{"formula": "V3Fe4Al", "sg": "Pmmm", "xc": "r2SCAN meta-GGA", "B/G ratio": 1.12}
{"formula": "Ca3Ni4Sn4", "sg": "I-43m", "xc": "r2SCAN meta-GGA", "B/G ratio": 2.60}
{"formula": "Nb4AuC3", "sg": "P63/mmc", "xc": "r2SCAN meta-GGA", "B/G ratio": 2.35}
{"formula": "Y2Ti2Ge2N", "sg": "I4/mmm", "xc": "r2SCAN meta-GGA", "remark": "metallic, and in good metals electrons carry most of the heat", "B/G ratio": 1.53, "transverse sound velocity [km s⁻¹]": 3.58, "Debye sound velocity vD [km s⁻¹]": 3.97, "characteristic Debye temperature Θ [K]": 449, "minimum lattice thermal conductivity [W m-1 K-1]": 1.1}
{"formula": "La2Zn3Ga4Sn", "sg": "P-4m2", "xc": "r2SCAN meta-GGA", "B/G ratio": 2.43}
{"formula": "Co5Pt", "sg": "P4/mmm", "xc": "r2SCAN meta-GGA", "B/G ratio": 2.24}
{"formula": "SrRh2SnP", "sg": "P4/nmm", "xc": "r2SCAN meta-GGA", "remark": "metallic, and in good metals electrons carry most of the heat", "B/G ratio": 2.94, "speed of sound (longitudinal) [km s⁻¹]": 4.69, "transverse sound velocity [km s⁻¹]": 2.27, "Debye sound velocity vD [km s⁻¹]": 2.55, "characteristic Debye temperature Θ [K]": 284, "minimum lattice thermal conductivity [W m-1 K-1]": 0.72}
{"formula": "Ni2IrInB", "sg": "P4/mmm", "xc": "r2SCAN meta-GGA", "B/G ratio": 2.99}